Relaxed structures from a DFT study of Os on Mo's site at the ⟨100⟩ edge dislocation in Mo (Im-3m)

They can include metastable forms and reference structures, such as a clean host or a free molecule. Learned potentials proposed many of the starting structures, and made any amorphous part.

The defect in the dipole's cell (Mo587Os), relaxed in PBEsol with the first 380 atoms held:
588
Lattice="33.1361 0 0 0.0801 30.9729 2.2131 0 0 8.8525" pbc="T T T"
Mo 2.434 0.115 2.214
Mo 15.677 0.063 2.215
Mo 5.752 0.269 2.214
Mo 12.323 0.321 2.215
Mo 9.05 0.395 2.215
Mo 23.997 1.814 2.214
Mo 20.755 1.873 2.214
Mo 27.247 1.895 2.215
Mo 30.522 2.029 2.214
Mo 17.471 2.063 2.214
Mo 0.67 2.172 2.214
Mo 3.99 2.324 2.214
Mo 14.122 2.3 2.215
Mo 7.349 2.524 2.214
Mo 10.694 2.629 2.215
Mo 22.416 4.029 2.215
Mo 25.617 4.036 2.215
Mo 19.206 4.133 2.215
Mo 28.83 4.128 2.214
Mo 15.973 4.303 2.215
Mo 32.056 4.253 2.214
Mo 2.166 4.386 2.214
Mo 5.458 4.538 2.214
Mo 12.685 4.525 2.216
Mo 8.857 4.796 2.215
Mo 24.039 6.228 2.215
Mo 20.884 6.273 2.215
Mo 27.196 6.273 2.215
Mo 17.724 6.394 2.215
Mo 30.359 6.372 2.214
Mo 0.39 6.494 2.215
Mo 3.573 6.622 2.215
Mo 11.289 6.626 2.218
Mo 14.548 6.554 2.215
Mo 6.757 6.777 2.215
Mo 19.416 8.543 2.215
Mo 22.511 8.459 2.215
Mo 25.614 8.457 2.215
Mo 28.721 8.528 2.214
Mo 31.82 8.642 2.214
Mo 16.344 8.687 2.215
Mo 1.76 8.773 2.214
Mo 13.34 8.846 2.216
Mo 4.787 8.926 2.214
Mo 7.712 9.121 2.216
Mo 10.466 9.086 2.216
Mo 21.018 10.728 2.215
Mo 24.078 10.677 2.214
Mo 27.144 10.715 2.214
Mo 30.202 10.817 2.214
Mo 17.98 10.856 2.215
Mo 0.104 10.951 2.214
Mo 14.979 11.032 2.215
Mo 3.113 11.105 2.214
Mo 12.019 11.245 2.215
Mo 6.087 11.284 2.215
Mo 9.059 11.44 2.216
Mo 31.664 13.139 2.214
Mo 16.539 13.212 2.215
Mo 1.531 13.295 2.214
Mo 13.554 13.409 2.215
Mo 4.524 13.46 2.214
Mo 7.526 13.598 2.215
Mo 10.556 13.59 2.215
Mo 33.128 15.487 2.214
Mo 2.993 15.645 2.214
Mo 6.005 15.781 2.215
Mo 9.036 15.83 2.215
Mo 12.066 15.757 2.214
Mo 1.456 17.835 2.215
Mo 13.58 17.935 2.214
Mo 4.477 17.969 2.215
Mo 10.555 18.044 2.214
Mo 7.514 18.054 2.215
Mo 2.918 20.157 2.215
Mo 12.102 20.246 2.214
Mo 5.977 20.26 2.215
Mo 9.043 20.297 2.214
Mo 4.4 22.446 2.214
Mo 7.506 22.517 2.214
Mo 10.61 22.515 2.213
Mo 2.761 24.602 2.214
Mo 5.925 24.702 2.214
Mo 9.081 24.747 2.214
Mo 12.236 24.702 2.214
Mo 1.064 26.721 2.214
Mo 4.29 26.847 2.214
Mo 13.915 26.841 2.214
Mo 7.504 26.938 2.214
Mo 10.705 26.945 2.214
Mo 32.45 28.802 2.214
Mo 2.599 28.945 2.214
Mo 15.65 28.911 2.214
Mo 5.874 29.08 2.214
Mo 12.366 29.101 2.214
Mo 9.124 29.161 2.214
Mo 17.444 30.911 2.214
Mo 30.687 30.859 2.214
Mo 0.778 0.038 4.427
Mo 4.091 0.192 4.427
Mo 13.983 0.196 4.428
Mo 7.407 0.346 4.428
Mo 10.68 0.395 4.428
Mo 22.375 1.824 4.427
Mo 25.617 1.842 4.427
Mo 19.115 1.961 4.427
Mo 28.881 1.958 4.428
Mo 32.161 2.1 4.427
Mo 2.322 2.247 4.427
Mo 15.801 2.174 4.428
Mo 5.661 2.414 4.427
Mo 12.339 2.514 4.428
Mo 9 2.595 4.428
Mo 24.013 4.018 4.428
Mo 20.811 4.069 4.428
Mo 27.222 4.077 4.428
Mo 17.583 4.215 4.428
Mo 30.44 4.188 4.428
Mo 0.538 4.319 4.428
Mo 14.342 4.405 4.428
Mo 3.791 4.456 4.427
Mo 7.144 4.661 4.428
Mo 10.455 4.899 4.429
Mo 22.459 6.238 4.428
Mo 25.615 6.241 4.428
Mo 19.301 6.326 4.428
Mo 28.774 6.317 4.427
Mo 31.938 6.432 4.428
Mo 16.128 6.475 4.428
Mo 1.97 6.557 4.427
Mo 12.932 6.615 4.43
Mo 5.148 6.69 4.428
Mo 8.415 6.878 4.427
Mo 24.06 8.447 4.428
Mo 20.96 8.493 4.428
Mo 27.167 8.486 4.428
Mo 17.872 8.609 4.428
Mo 30.271 8.582 4.427
Mo 0.225 8.705 4.427
Mo 3.281 8.844 4.428
Mo 14.824 8.769 4.429
Mo 11.86 8.926 4.429
Mo 6.259 9.002 4.428
Mo 9.098 9.301 4.43
Mo 22.546 10.692 4.428
Mo 25.611 10.685 4.427
Mo 19.496 10.786 4.428
Mo 28.675 10.76 4.427
Mo 16.474 10.94 4.428
Mo 31.725 10.88 4.427
Mo 1.613 11.026 4.427
Mo 13.495 11.123 4.428
Mo 4.602 11.191 4.428
Mo 7.555 11.398 4.428
Mo 10.557 11.389 4.429
Mo 0.031 13.216 4.427
Mo 15.046 13.31 4.428
Mo 3.028 13.378 4.427
Mo 6.022 13.54 4.428
Mo 12.062 13.508 4.428
Mo 9.043 13.622 4.428
Mo 1.492 15.567 4.427
Mo 4.498 15.715 4.428
Mo 13.567 15.676 4.427
Mo 7.518 15.821 4.428
Mo 10.553 15.811 4.428
Mo 2.965 17.906 4.428
Mo 5.994 18.022 4.428
Mo 12.071 18.002 4.427
Mo 9.035 18.062 4.428
Mo 4.446 20.214 4.428
Mo 7.51 20.289 4.427
Mo 10.575 20.283 4.427
Mo 2.85 22.392 4.428
Mo 5.954 22.488 4.427
Mo 9.06 22.527 4.427
Mo 12.161 22.481 4.427
Mo 4.346 24.657 4.427
Mo 7.506 24.734 4.427
Mo 10.661 24.736 4.427
Mo 2.68 26.786 4.427
Mo 5.898 26.898 4.427
Mo 12.31 26.905 4.427
Mo 9.107 26.956 4.427
Mo 0.96 28.874 4.427
Mo 4.24 29.016 4.427
Mo 14.005 29.014 4.428
Mo 7.503 29.132 4.427
Mo 10.745 29.151 4.428
Mo 32.342 30.936 4.427
Mo 2.434 0.115 6.641
Mo 15.677 0.063 6.641
Mo 5.753 0.269 6.64
Mo 12.323 0.321 6.641
Mo 9.05 0.395 6.641
Mo 23.997 1.814 6.641
Mo 20.755 1.873 6.64
Mo 27.247 1.895 6.641
Mo 30.522 2.029 6.641
Mo 17.471 2.063 6.641
Mo 0.67 2.172 6.641
Mo 3.99 2.324 6.64
Mo 14.122 2.3 6.641
Mo 7.349 2.524 6.641
Mo 10.694 2.629 6.641
Mo 22.416 4.029 6.641
Mo 25.617 4.036 6.641
Mo 19.206 4.133 6.641
Mo 28.83 4.128 6.641
Mo 15.973 4.303 6.641
Mo 32.056 4.253 6.641
Mo 2.166 4.386 6.641
Mo 5.458 4.538 6.64
Mo 12.685 4.525 6.642
Mo 8.857 4.797 6.641
Mo 24.039 6.228 6.641
Mo 20.884 6.273 6.641
Mo 27.196 6.273 6.641
Mo 17.724 6.394 6.641
Mo 30.359 6.372 6.64
Mo 0.39 6.494 6.641
Mo 3.573 6.622 6.641
Mo 11.289 6.626 6.643
Mo 14.548 6.554 6.642
Mo 6.757 6.777 6.641
Mo 19.416 8.543 6.641
Mo 22.511 8.459 6.641
Mo 25.614 8.457 6.641
Mo 28.721 8.528 6.641
Mo 31.82 8.642 6.64
Mo 16.344 8.687 6.642
Mo 1.76 8.773 6.64
Mo 13.34 8.846 6.643
Mo 4.787 8.926 6.641
Mo 7.712 9.121 6.642
Mo 10.466 9.086 6.643
Mo 21.018 10.728 6.641
Mo 24.078 10.677 6.641
Mo 27.144 10.715 6.64
Mo 30.202 10.817 6.64
Mo 17.98 10.856 6.641
Mo 0.104 10.951 6.64
Mo 14.979 11.032 6.641
Mo 3.113 11.105 6.64
Mo 12.019 11.245 6.641
Mo 6.087 11.284 6.641
Mo 9.059 11.44 6.642
Mo 31.664 13.139 6.64
Mo 16.539 13.212 6.641
Mo 1.531 13.295 6.64
Mo 13.554 13.409 6.641
Mo 4.524 13.46 6.64
Mo 7.526 13.598 6.641
Mo 10.556 13.59 6.641
Mo 33.128 15.487 6.64
Mo 2.993 15.645 6.641
Mo 6.005 15.781 6.641
Mo 9.036 15.83 6.641
Mo 12.066 15.757 6.641
Mo 1.456 17.835 6.641
Mo 13.58 17.935 6.64
Mo 4.477 17.969 6.641
Mo 10.555 18.044 6.64
Mo 7.514 18.054 6.641
Mo 2.918 20.157 6.641
Mo 12.102 20.246 6.64
Mo 5.977 20.26 6.641
Mo 9.043 20.297 6.64
Mo 4.4 22.446 6.641
Mo 7.506 22.517 6.64
Mo 10.61 22.515 6.64
Mo 2.761 24.602 6.641
Mo 5.925 24.702 6.64
Mo 9.081 24.747 6.64
Mo 12.236 24.702 6.64
Mo 1.064 26.721 6.64
Mo 4.29 26.847 6.64
Mo 13.915 26.841 6.64
Mo 7.504 26.938 6.64
Mo 10.705 26.945 6.64
Mo 32.45 28.802 6.641
Mo 2.599 28.945 6.64
Mo 15.65 28.911 6.64
Mo 5.874 29.08 6.64
Mo 12.366 29.101 6.641
Mo 9.124 29.161 6.64
Mo 17.444 30.911 6.64
Mo 30.687 30.859 6.641
Mo 0.778 0.038 8.854
Mo 4.091 0.192 8.854
Mo 13.983 0.196 8.854
Mo 7.407 0.346 8.854
Mo 10.68 0.395 8.855
Mo 22.375 1.824 8.854
Mo 25.617 1.842 8.854
Mo 19.115 1.961 8.854
Mo 28.881 1.958 8.855
Mo 32.161 2.1 8.854
Mo 2.322 2.247 8.854
Mo 15.801 2.174 8.855
Mo 5.661 2.414 8.854
Mo 12.339 2.514 8.855
Mo 9 2.595 8.855
Mo 24.013 4.018 8.855
Mo 20.811 4.069 8.854
Mo 27.222 4.077 8.854
Mo 17.583 4.215 8.854
Mo 30.44 4.188 8.854
Mo 0.538 4.319 8.854
Mo 14.341 4.405 8.855
Mo 3.791 4.456 8.854
Mo 7.144 4.661 8.855
Mo 10.456 4.897 8.856
Mo 22.459 6.238 8.855
Mo 25.615 6.241 8.855
Mo 19.301 6.326 8.855
Mo 28.774 6.317 8.854
Mo 31.938 6.432 8.855
Mo 16.128 6.475 8.855
Mo 1.97 6.557 8.854
Mo 12.932 6.615 8.857
Mo 5.148 6.69 8.855
Mo 8.415 6.878 8.854
Mo 24.06 8.447 8.855
Mo 20.96 8.493 8.855
Mo 27.167 8.486 8.854
Mo 17.872 8.609 8.855
Mo 30.271 8.582 8.854
Mo 0.225 8.705 8.854
Mo 3.281 8.844 8.854
Mo 14.824 8.769 8.856
Mo 11.86 8.926 8.856
Mo 6.259 9.002 8.855
Mo 9.098 9.301 8.856
Mo 22.546 10.692 8.854
Mo 25.611 10.685 8.854
Mo 19.496 10.786 8.855
Mo 28.675 10.76 8.854
Mo 16.474 10.94 8.855
Mo 31.725 10.88 8.854
Mo 1.613 11.026 8.854
Mo 13.495 11.123 8.855
Mo 4.602 11.192 8.854
Mo 7.555 11.398 8.854
Mo 10.557 11.389 8.855
Mo 0.031 13.216 8.854
Mo 15.046 13.31 8.855
Mo 3.028 13.378 8.854
Mo 6.022 13.54 8.855
Mo 12.062 13.508 8.855
Mo 9.043 13.622 8.855
Mo 1.492 15.567 8.854
Mo 4.498 15.715 8.855
Mo 13.567 15.676 8.854
Mo 7.518 15.821 8.855
Mo 10.553 15.811 8.854
Mo 2.965 17.906 8.854
Mo 5.994 18.022 8.855
Mo 12.071 18.002 8.854
Mo 9.035 18.062 8.854
Mo 4.446 20.214 8.854
Mo 7.51 20.289 8.854
Mo 10.575 20.283 8.854
Mo 2.85 22.392 8.854
Mo 5.954 22.488 8.854
Mo 9.06 22.527 8.854
Mo 12.161 22.481 8.854
Mo 4.346 24.657 8.854
Mo 7.506 24.734 8.854
Mo 10.661 24.736 8.853
Mo 2.68 26.786 8.854
Mo 5.898 26.898 8.854
Mo 12.31 26.905 8.854
Mo 9.107 26.956 8.854
Mo 0.96 28.874 8.854
Mo 4.24 29.016 8.854
Mo 14.005 29.014 8.854
Mo 7.503 29.132 8.854
Mo 10.745 29.151 8.854
Mo 32.342 30.936 8.854
Mo 22.565 12.931 2.215
Mo 25.606 12.92 2.214
Mo 19.54 13.041 2.215
Mo 28.643 13.005 2.214
Mo 24.084 15.144 2.215
Mo 21.054 15.219 2.215
Mo 27.116 15.188 2.215
Mo 30.129 15.328 2.214
Mo 18.054 15.394 2.215
Mo 15.067 15.585 2.214
Mo 22.564 17.387 2.212
Mo 25.594 17.374 2.214
Mo 28.597 17.513 2.215
Mo 19.569 17.573 2.215
Mo 31.589 17.68 2.214
Mo 16.584 17.767 2.214
Mo 24.066 19.539 2.199
Mo 21.114 19.746 2.21
Mo 27.032 19.687 2.211
Mo 18.15 19.948 2.212
Mo 30.005 19.869 2.213
Mo 33.015 20.024 2.215
Mo 15.145 20.12 2.214
Mo 22.683 21.928 2.211
Mo 25.408 21.861 2.235
Mo 28.322 22.05 2.216
Mo 19.804 22.132 2.212
Mo 31.355 22.201 2.214
Mo 1.299 22.333 2.213
Mo 16.785 22.288 2.213
Mo 13.708 22.43 2.213
Mo 26.344 24.195 2.209
Mo 18.573 24.421 2.212
Mo 21.818 24.351 2.234
Mo 29.54 24.351 2.212
Mo 32.727 24.48 2.214
Mo 15.397 24.578 2.213
Mo 24.261 26.175 2.213
Mo 27.657 26.434 2.213
Mo 20.425 26.459 2.211
Mo 30.952 26.586 2.214
Mo 17.146 26.67 2.213
Mo 22.427 28.343 2.213
Mo 25.77 28.448 2.213
Mo 29.128 28.648 2.214
Mo 18.995 28.676 2.213
Mo 24.071 30.579 2.214
Mo 20.797 30.654 2.214
Mo 27.368 30.703 2.214
Mo 24.085 12.912 4.427
Mo 21.049 12.973 4.428
Mo 27.127 12.951 4.427
Mo 18.036 13.12 4.428
Mo 30.156 13.067 4.427
Mo 22.568 15.165 4.427
Mo 25.602 15.153 4.427
Mo 19.554 15.303 4.428
Mo 28.623 15.258 4.427
Mo 31.628 15.408 4.427
Mo 16.561 15.49 4.427
Mo 24.078 17.362 4.427
Mo 27.099 17.431 4.427
Mo 21.062 17.473 4.427
Mo 30.093 17.596 4.428
Mo 18.078 17.669 4.427
Mo 33.089 17.759 4.428
Mo 15.087 17.858 4.427
Mo 22.565 19.592 4.426
Mo 25.568 19.579 4.427
Mo 28.519 19.782 4.427
Mo 19.635 19.862 4.426
Mo 31.507 19.949 4.427
Mo 16.653 20.036 4.427
Mo 1.395 20.094 4.428
Mo 13.627 20.188 4.427
Mo 24.026 21.655 4.426
Mo 26.875 21.972 4.427
Mo 21.267 22.067 4.425
Mo 29.846 22.13 4.427
Mo 18.297 22.208 4.426
Mo 32.896 22.27 4.427
Mo 15.25 22.364 4.427
Mo 24.69 24.092 4.428
Mo 27.969 24.287 4.427
Mo 20.178 24.368 4.425
Mo 31.145 24.417 4.428
Mo 1.18 24.542 4.427
Mo 16.991 24.499 4.427
Mo 13.82 24.647 4.427
Mo 22.669 26.07 4.427
Mo 25.969 26.31 4.427
Mo 29.326 26.517 4.427
Mo 18.774 26.573 4.427
Mo 32.581 26.655 4.427
Mo 15.536 26.759 4.427
Mo 24.12 28.382 4.427
Mo 20.781 28.463 4.426
Mo 27.457 28.558 4.428
Mo 30.796 28.726 4.428
Mo 17.317 28.801 4.427
Mo 22.441 30.579 4.427
Mo 25.714 30.627 4.427
Mo 19.138 30.778 4.427
Mo 29.029 30.781 4.428
Mo 22.565 12.931 6.64
Mo 25.606 12.92 6.64
Mo 19.54 13.041 6.641
Mo 28.644 13.005 6.64
Mo 24.084 15.144 6.639
Mo 21.054 15.219 6.639
Mo 27.116 15.188 6.638
Mo 30.129 15.328 6.64
Mo 18.055 15.394 6.641
Mo 15.067 15.585 6.641
Mo 22.564 17.387 6.641
Mo 25.594 17.374 6.641
Mo 28.597 17.513 6.641
Mo 19.569 17.573 6.639
Mo 31.589 17.68 6.641
Mo 16.584 17.767 6.64
Mo 21.115 19.745 6.643
Mo 27.032 19.687 6.643
Mo 18.151 19.948 6.641
Mo 30.005 19.869 6.642
Mo 33.015 20.024 6.641
Mo 15.145 20.12 6.64
Mo 22.683 21.928 6.639
Mo 25.408 21.861 6.617
Mo 28.322 22.049 6.639
Mo 19.804 22.132 6.638
Mo 31.355 22.201 6.641
Mo 1.298 22.333 6.642
Mo 16.785 22.288 6.64
Mo 13.708 22.43 6.641
Mo 26.344 24.195 6.645
Mo 18.573 24.421 6.641
Mo 21.817 24.35 6.616
Mo 29.54 24.351 6.642
Mo 32.727 24.48 6.64
Mo 15.397 24.578 6.64
Mo 24.261 26.175 6.641
Mo 27.657 26.434 6.642
Mo 20.425 26.459 6.64
Mo 30.952 26.586 6.641
Mo 17.146 26.67 6.641
Mo 22.426 28.343 6.642
Mo 25.77 28.449 6.641
Mo 29.128 28.648 6.642
Mo 18.995 28.676 6.641
Mo 24.071 30.579 6.641
Mo 20.797 30.654 6.639
Mo 27.368 30.703 6.642
Mo 24.066 19.539 6.654
Mo 24.085 12.912 8.853
Mo 21.049 12.973 8.854
Mo 27.127 12.951 8.853
Mo 18.036 13.12 8.854
Mo 30.157 13.067 8.853
Mo 22.566 15.163 8.853
Mo 25.602 15.151 8.853
Mo 19.553 15.302 8.854
Mo 28.623 15.257 8.853
Mo 31.628 15.408 8.854
Mo 16.561 15.49 8.854
Mo 24.077 17.345 8.853
Mo 27.108 17.413 8.853
Mo 21.053 17.46 8.853
Mo 30.096 17.595 8.854
Mo 18.076 17.67 8.853
Mo 33.09 17.759 8.854
Mo 15.086 17.858 8.853
Mo 25.577 19.549 8.854
Mo 22.554 19.568 8.853
Mo 28.516 19.784 8.853
Mo 19.635 19.864 8.853
Mo 16.653 20.038 8.853
Mo 31.506 19.951 8.854
Mo 1.395 20.094 8.854
Mo 13.627 20.189 8.853
Os 24.07 21.616 8.852
Mo 26.826 21.966 8.853
Mo 21.333 22.058 8.851
Mo 29.821 22.13 8.854
Mo 18.325 22.21 8.852
Mo 32.89 22.269 8.854
Mo 15.257 22.365 8.853
Mo 24.615 24.076 8.854
Mo 27.955 24.281 8.853
Mo 20.191 24.356 8.851
Mo 31.144 24.415 8.854
Mo 1.18 24.542 8.853
Mo 16.994 24.497 8.853
Mo 13.82 24.647 8.853
Mo 22.674 26.055 8.852
Mo 25.964 26.302 8.853
Mo 29.323 26.513 8.854
Mo 18.778 26.567 8.853
Mo 32.58 26.653 8.853
Mo 15.537 26.758 8.853
Mo 24.116 28.379 8.853
Mo 20.78 28.464 8.853
Mo 27.451 28.552 8.854
Mo 30.795 28.725 8.854
Mo 17.319 28.8 8.853
Mo 22.441 30.579 8.853
Mo 25.715 30.627 8.854
Mo 19.138 30.779 8.853
Mo 29.03 30.781 8.854
